{"compound": "a shorted capacitor of polar (Pca21) Hf0.5Zr0.5O2 (001) between Si-ended CoSi2(001) electrodes", "system": "8 cation planes thick, ordered alloy, fluorite-type CoSi2 strained to fit the film, abrupt single-domain model, polarization counted from cubic fluorite, with 1/2 H added for each outermost cation at its top interface, polarized toward the top interface", "method": "PBEsol on r²SCAN+rVV10 geometries", "remark": "not checked against measurements; the electrode is strained by up to 5.1%", "through-thickness electric field in the film (positive along P, negative against it) [MV/cm]": -2.1}
{"compound": "monoclinic ZrO2", "system": "La-on-Zr substitution, net spin 1 μB at charge 0 and 0 μB at charge -1", "method": "DD-r²SCAN + one-dimensional multiphonon theory with HSE06 coupling", "remark": "the same atoms are lower as another defect; the host also self-traps holes; from an extrapolated curve; near or past the s-wave limit, so it only shows fast capture; such values missed their lab check badly, and real capture can be far faster", "hole-capture cross section of the -1 charge state at 300 K, direct multiphonon process [cm²]": 1.2e-13}
{"compound": "c-[CCCH2CHCCHCHCH]* + O* → c-[CCCHCHCCHCHCH]* + OH* on Rh(100)", "method": "optB88-vdW//rev-vdW-DF2", "remark": "the same calculation in rev-vdW-DF2 missed its lab check", "activation barrier from reactants adsorbed at infinite separation [eV]": 1.17}
{"compound": "Hf0.5Zr0.5O2:Be (Pca2₁, 3.12% cation-site substitution, 1.56% of O sites vacant for charge balance)", "system": "(111) film at +2% biaxial strain, one quasi-random Zr16Hf15BeO63 cell, uniform polarization reversal with the polar and spacer layers swapping roles", "method": "DFT-r2SCAN", "remark": "not checked against measurements", "ΔE between final and initial polarization states, E_final − E_initial, with dopants kept on their original sites [meV per formula unit]": -0.1, "Psp (half the switching charge along c) [μC/cm²]": 39.4}
{"compound": "sapphire (Al2O3)", "system": "complex of a Zn-on-Al substitution and interstitial H, net spin 2 μB at charge +2 and 1 μB at charge +1", "method": "DFT-r2SCAN", "remark": "it has rearranged away from the named sites; one vibration describes it poorly; one charge would lose its carrier to a band; from an extrapolated curve; such values missed their lab check", "Huang–Rhys factor in charge state +2, starting from the geometry of charge state +1": 11}
{"compound": "Zn-doped AlP (F-43m, 3.8×10²⁰ cm⁻³, 1.56% of Al sites substituted)", "system": "periodic array of neutral dopants, at the undoped r2SCAN lattice, no spin-orbit coupling", "method": "TASK on r²SCAN geometries", "remark": "not checked against measurements", "height of the valence-band maximum (VBM) above the Fermi energy [eV]": 0.078, "EC − EF [eV]": 2.502}
{"compound": "monoclinic Ga2O3", "system": "complex of an Al-on-Ga substitution and a Ca-on-Ga substitution, charge -1, on the Ga site with 6 O at 1.94 to 2.07 Å, atom: O with 1 Ga at 1.80 Å, 1 Al at 1.82 Å and 1 Ca at 2.21 Å, 1.8 Å from the defect", "method": "r²SCAN ΔSCF", "remark": "such values missed their lab check", "O 1s XPS chemical shift vs. the equivalent site in the defect-free crystal [eV]": -1.09, "ΔEB(O 1s) relative to the perfect-crystal O site average [eV]": -1.32, "O 1s BE shift due to initial-state effects, relative to the same lattice site in the pristine bulk [eV]": -1.37, "final-state contribution to the O 1s core-level shift relative to the same site in the perfect crystal [eV]": 0.28}
{"compound": "protolytic elimination of H2 from SiH2FN(CH3)2 + HF to form SiHF2N(CH3)2 in the gas phase", "method": "PW6B95-D3(BJ)//ωB97X-D3(BJ)", "298 K reaction enthalpy [kJ mol⁻¹]": -145.7}
{"compound": "amorphous Ga-Zn-O with Ga:Zn = 5:1", "system": "O atom (bonded to 2 Ga and 1 Zn; 3.88 Å from the defect) at interstitial H (charge -1; as H on metal; nearest metals Ga at 1.7 Å, Ga at 1.8 Å, Ga at 2.8 Å, Ga at 3.0 Å and Ga at 3.6 Å)", "method": "DFT-r2SCAN", "remark": "not checked against measurements; a learned potential made the glass; usually not the lowest form at this charge; includes a lasting rearrangement of the glass; without the cell's charged background, about 0.2 eV higher per unit of positive charge; with the core hole its sign may differ", "ΔEB(O 1s, initial state) with respect to the pristine-film O average [eV]": -0.35, "ΔEB(O 1s, initial state) with respect to the same site in the defect-free cell [eV]": -0.19}
{"compound": "HfZrO4", "space_group": "Pc", "system": "complex of a W-on-Hf substitution and an O vacancy, polar orthorhombic phase, Hf and Zr in alternate (001) planes, charge +3, spin 1/2, on the O site with 2 Hf and 2 Zr at a mean 2.19 Å, about C1 symmetry, nucleus: O with 1 W at 1.95 Å, 2 Zr at 2.12 to 2.32 Å and 1 Hf at 2.64 Å, 1.95 Å from the atom with the most spin", "method": "PBEsol on HSE06 geometries", "¹⁷O isotropic hyperfine coupling constant [MHz]": 1.61, "axial component of the ¹⁷O hyperfine tensor, (A∥ − A_iso)/2 [MHz]": -7.23, "¹⁷O NQCC [MHz]": 1.85, "N↑ − N↓ in the atom's Voronoi cell [electrons]": 0.059}
{"compound": "WF6 adsorbed on AlN(0001) with OH on 3/4 of the top Al atoms and H2O on the remaining 1/4", "system": "coverage 1.00 per nm², intact", "method": "RPBE-D3//r²SCAN+rVV10", "remark": "not checked against measurements; the slab has an unscreened polarization field; the surface is metastable, as it has a lower form; a bond of the surface opens", "adsorption energy, negative when adsorption is favourable [eV]": -0.98}
{"compound": "H/Si(100)-(2×1) with H-Si-Si-H dimers", "system": "etch step (*Si)2SiBr2 + Br2(g) → (*Si)SiBr3 + *SiBr (Br2 breaking the Si-Si back bond; once the site has reacted with 1 HBr), 1.18 nm² cell", "method": "HSE06-D3(BJ)//r²SCAN+rVV10", "remark": "its k-points omit Γ, so the gap may be too wide", "calculated thin-slab bandgap (before the etch step, surface states included) [eV]": 2.16, "vacuum-aligned HOMO level of the starting slab [eV]": -5.67, "vacuum-aligned LUMO level of the starting slab [eV]": -3.51, "calculated electronic band gap of the thin slab model at the end of the step, including surface states, with any evolved gas removed [eV]": 2.19, "E_HOMO − E_vac of the slab (after the step, any gaseous product desorbed) [eV]": -5.95, "lowest unoccupied orbital energy ε_LUMO of the slab relative to E_vac (post-step, any volatile product removed) [eV]": -3.76}
{"compound": "amorphous In-Zn oxide (In:Zn = 1:5)", "system": "O atom (bonded to 4 Zn; 3.13 Å from the defect) at an O vacancy (charge +2; the missing O was bonded to 1 In and 2 Zn; nearest metals In at 2.1 Å, Zn at 2.3 Å, Zn at 2.4 Å, Zn at 3.1 Å and Zn at 3.1 Å)", "method": "DFT-r2SCAN", "remark": "not checked against measurements; a learned potential made the glass; without the cell's charged background, about 0.2 eV higher per unit of positive charge; with the core hole its sign may differ", "ΔEB(O 1s, initial state) with respect to the pristine-film O average [eV]": 0.03, "ΔEB(O 1s, initial state) with respect to the same site in the defect-free cell [eV]": 0.25}
{"compound": "single oxygen vacancy near the interface between (100)-oriented orthorhombic HfO2 and the amorphous SiO2 beneath it", "system": "1.8 Å into the orthorhombic HfO2 from interface 2, at a site bonded to 3 Hf", "method": "DFT-HSE06", "remark": "one site in one model; this method missed its lab check", "a_iso (177Hf, atom with the most spin, q = +1) [MHz]": 173.3}
{"compound": "(CH3)2NNH2* → CH3N(CH2)NH2* + H* step on the (111) facet of Ir precovered with 1.9 hfac per nm²", "system": "1.61 nm² cell, hfac: hexafluoroacetylacetonate", "method": "rev-vdW-DF2", "breaking C-H bond distance at the TS [Å]": 1.42, "magnitude of the TS imaginary frequency with the slab atoms held fixed [cm-1]": 737, "q_ads(TS), net Bader charge [e]": 0.47, "change in forward activation energy on including zero-point energy [eV]": -0.15}
{"compound": "4H-SiC", "system": "complex of an As-on-Si substitution and a Si antisite on the C site, 4H polytype, charge 0, spin 1/2, on the hexagonal site of C and the quasi-cubic site of Si, about Cs symmetry, nucleus: As with 3 C at 1.97 to 1.98 Å and 1 Si at 2.21 Å, part of the defect and with the most spin", "method": "DFT-HSE06", "remark": "this charge is never the stable one; the isotropic part lacks core polarization; in a test radical the isotropic part was over 25% off the all-electron value", "Fermi contact hyperfine constant of ⁷⁵As [MHz]": 1404, "axial component T of the As-75 hyperfine tensor (A∥ = a_iso + 2T) [MHz]": 43.2}